First-principles data

Q: What does DFT-PBE give for In3AlP3As in R3m?
A: The harmonic average of the effective mass of holes over crystal directions is 0.160 m₀.

Task: estimate the DFT-PBEsol result for SrTiO3 (strontium titanium trioxide) in P63/mmc (biaxially strained by +3.6% in the (0001) plane).
Answer: harmonic average of the effective mass of holes over crystal directions 1.532 m₀ and average in-plane stress (tensile positive) 10.06 GPa

Q: What does DFT-PBEsol give for ScInLi2O4 in P-3m1 (remark: doubtful)?
A: The harmonic average of the effective mass of holes over crystal directions is 1.437 m₀.

Task: estimate the GFN1-xTB (tight binding) result for BP (boron monophosphide) in P-6m2.
Answer: harmonic average of the effective mass of holes over crystal directions 0.305 m₀

Q: What does DFT-PBE give for alpha-lithium aluminium oxide in R-3m (biaxially strained by -0.75% in the (0001) plane)?
A: The harmonic average of the effective mass of holes over crystal directions is 1.727 m₀.

Task: estimate the SCAN result for 4H-SiC in P63mc (+1.5% biaxial strain in the (0001) plane).
Answer: harmonic average of the effective mass of holes over crystal directions 0.577 m₀
Experiment gives unstrained SiC (4H, P63mc) a hole mass of 1 m_e (300 K).

Task: estimate the PBE+D3 result for AlInCu2Te4 in I-4.
Answer: harmonic average of the effective mass of holes over crystal directions 0.137 m₀, VRH shear modulus G 20.45 GPa, VRH Young's modulus 54.41 GPa, elastic constant C11 72.53 GPa and elastic constant C12 44.73 GPa

Q: What does DFT-PBE give for YIn2AlO6 in R3 (+1.6% uniaxial strain along [0001])?
A: The harmonic average of the effective mass of holes over crystal directions is 2.371 m₀, the energy difference ΔE with respect to the unstrained lattice is 1.729 meV/atom and the σ (uniaxial, tension positive) is 2.763 GPa.

Task: estimate the revPBE result for PbTiO3 (lead(II) titanate) in Pm-3m (cell parameters taken from PbZrO3) (remark: doubtful).
Answer: harmonic average of the effective mass of holes over crystal directions 1.820 m₀

Task: estimate the optB88-vdW result for h-boron nitride in P63/mmc (under uniaxial strain of +3% in the [0001] direction, other dimensions fixed) (remark: doubtful).
Answer: harmonic average of the effective mass of holes over crystal directions 1.037 m₀

Task: estimate the GLLB-SC result for B3 aluminium arsenide (biaxially strained by -0.5% in the (001) plane).
Answer: harmonic average of the effective mass of holes over crystal directions 0.279 m₀

Q: What does WC give for AlGaP2 in P3m1?
A: The harmonic average of the effective mass of holes over crystal directions is 0.285 m₀.

Task: estimate the DFT-PBEsol result for GaScY6N8 in C2/m (remark: doubtful: the gap is so narrow that the bands may be inverted).
Answer: harmonic average of the effective mass of holes over crystal directions 0.414 m₀

Q: What does DFT-PBEsol give for CdBaC2O6 in R-3m?
A: The harmonic average of the effective mass of holes over crystal directions is 1.912 m₀, the VRH shear modulus G is 22.19 GPa, the VRH Young's modulus is 60.48 GPa, the elastic constant C11 is 139.8 GPa and the elastic constant C12 is 61.93 GPa.

Task: estimate the DFT (LDA) result for Se5S in P1 (under uniaxial strain of -2% in the [001] direction).
Answer: harmonic average of the effective mass of holes over crystal directions 0.181 m₀, energy difference ΔE with respect to the unstrained lattice 2.085 meV/atom and σ (uniaxial, tension positive) -1.420 GPa

Task: estimate the DFT-PBE result for Sn2ZnMgO6 in Pmc21 (remark: doubtful).
Answer: harmonic average of the effective mass of holes over crystal directions 2.901 m₀

Task: estimate the optB86b-vdW result for monoclinic hafnium(IV) oxide (biaxially strained by -1% in the (100) plane) (remark: doubtful).
Answer: harmonic average of the effective mass of holes over crystal directions 2.323 m₀

Task: estimate the optB88-vdW result for W4S7Se in P3m1.
Answer: harmonic average of the effective mass of holes over crystal directions 0.912 m₀

Q: What does PBE+D4 give for an isolated sheet of In2SeS (strained +0.5% along both in-plane axes)?
A: The harmonic average of the effective mass of holes over crystal directions is 4.059 m₀, the energy difference ΔE with respect to the unstrained lattice is 0.354 meV/atom and the average in-plane stress σ2D (+ tensile, − compressive) is 0.363 N/m.

Task: estimate the PBEsol+D3(BJ) result for 2H delafossite silver aluminium oxide (under biaxial strain of +1.5% in the (0001) plane, other dimensions fixed) (remark: doubtful).
Answer: harmonic average of the effective mass of holes over crystal directions 2.294 m₀

Q: What does DFT-PBEsol give for Ba2ZrPbO6 in P4/mmm (+1% uniaxial strain along [001]) (remark: doubtful)?
A: The harmonic average of the effective mass of holes over crystal directions is 0.853 m₀.

Task: estimate the GLLB-SC result for SrI2 in Fm-3m.
Answer: harmonic average of the effective mass of holes over crystal directions 0.686 m₀

Task: estimate the DFT-PBE result for GaCl2 (digallium tetrachloride) in Pnna (biaxially strained by +1.5% in the (001) plane) (remark: doubtful).
Answer: harmonic average of the effective mass of holes over crystal directions 2.113 m₀

Q: What does DFT-PBE give for VNbO5 in Cm (+2.25% shear, axes [010] and [100]) (remark: doubtful)?
A: The harmonic average of the effective mass of holes over crystal directions is 2.228 m₀.

Q: What does GLLB-SC give for GeSi5C6 in P3m1 (-1.5% uniaxial strain along [11-20])?
A: The harmonic average of the effective mass of holes over crystal directions is 0.545 m₀.

Task: estimate the DFT-PBE result for AlSr4SbO8 in C2/m.
Answer: harmonic average of the effective mass of holes over crystal directions 2.684 m₀, VRH shear modulus G 68.83 GPa and VRH Young's modulus 171.4 GPa

Task: estimate the revPBE result for InGa2P3 in R3.
Answer: harmonic average of the effective mass of holes over crystal directions 0.181 m₀

Task: estimate the DFT-PBE result for BiNaSSe in I41md (under biaxial strain of -1.5% in the (110) plane, other dimensions fixed).
Answer: harmonic average of the effective mass of holes over crystal directions 0.133 m₀, energy difference ΔE with respect to the unstrained lattice 3.571 meV/atom and average in-plane stress (tensile positive) -1.409 GPa

Task: estimate the r2SCAN+rVV10 result for GaS (gallium monosulfide) in P63mc (+1.12% shear, axes [1-100] and [11-20]).
Answer: harmonic average of the effective mass of holes over crystal directions 0.426 m₀

Q: What does DFT (LDA) give for an isolated sheet of GaTe (gallium monotelluride)?
A: The harmonic average of the effective mass of holes over crystal directions is 1.980 m₀.

Task: estimate the r2SCAN+rVV10 result for Ti2LuNaO6 in Amm2.
Answer: harmonic average of the effective mass of holes over crystal directions 1.504 m₀

Task: estimate the DFT (LDA) result for cubic silver tantalate.
Answer: harmonic average of the effective mass of holes over crystal directions 1.587 m₀